Computed values

## antiparallel bilayer of H-WTe2 on H-MoTe2 in AbA CbC stacking, sites lettered from the bottom, anions in capitals, strained to a common lattice
LDA results
remark: not checked against measurements
E − E(AbA BaB): 63.78 meV per unit cell
vdW gap d$_{vdW}$ (atomic plane to atomic plane): 3.579 Å
electrostatic potential difference (vacuum above minus vacuum below): 42.1 mV
interlayer shear mode frequency in the rigid-layer approximation: 8.0 1/cm
interlayer breathing mode frequency in the rigid-layer approximation: 19.3 1/cm